Calculated properties

Q: What does AM05 give for the Hf_Nb defect in TiNbAl2 in P4/mmm, No. 123 (1 in 8) (remark: doubtful: it includes the strain energy of another functional's geometry)?
A: The substitution energy is -0.01 eV.

Q: What does HSE06 hybrid DFT give for the Y_Ba defect (14-fold site) in Ba5Ga5Sn in P-6m2, No. 187 (1 in 15)?
A: The substitution energy is 0.19 eV.

Task: estimate the r2SCAN meta-GGA result for the Cl_S defect in V5S4 in I4/m, No. 87 (1 in 12).
Answer: substitution energy 1.69 eV

Q: What does SevenNet-l3i5 (machine-learned potential) give for the F_O defect in plutonia in Fm-3m, No. 225 (1 in 16)?
A: The substitution energy is -0.51 eV.

Task: estimate the r2SCAN meta-GGA result for the Fe_Ir defect in IrAl3 in P4_2/mnm, No. 136 (1 in 8).
Answer: substitution energy 1.62 eV

Task: estimate the HSE06 hybrid DFT result for the Si_Al defect (next to 6 Al, 2 Ir and 5 Pd) in IrPd3Al4 in R3, No. 146 (1 in 16).
Answer: substitution energy 0.41 eV

Q: What does SevenNet-0 (machine-learned potential) give for the As_V defect in body-centered cubic vanadium metal (1 in 32)?
A: The substitution energy is -1.76 eV.

Q: What does HSE06 hybrid DFT give for the Bi_Hg defect in HgZn2Se3 in Cc, No. 9 (1 in 6) (remark: doubtful)?
A: The substitution energy is 1.95 eV.